Computed values

PBE+D3(BJ) predicts that a substitutional arsenic impurity at the sulfur site (site 1 of 6) in monoclinic Mo3S6Se2Ta in Pm, #6 (with 16.7% arsenic) has an a-axis length of 5.573 Å, a length of lattice vector b of 3.199 Å, a length of lattice vector c of 12.33 Å, an average distance from the dopant site to its 3 nearest neighbors of 2.590 Å and an atomic volume change ΔΩ/Ω_0 of 0.370 %.